DFT results

Calculations on Ni2PdO4 in Cmmm with r2SCAN yield a net spin moment of 0.00 μB/atom. Calculations on TaVIr2O8 in Immm (+1% biaxial (001) strain at constant perpendicular cell length) with r2SCAN yield a net spin moment of 0.04 μB/atom.